Computed values

At the PW91 level, AgCa3 (Pm-3m, #221) (remark: doubtful: it includes the strain energy of another functional's geometry) shows an enthalpy of mixing ΔH_mix with respect to pure Fm-3m calcium and Fm-3m silver of -33.08 meV/atom.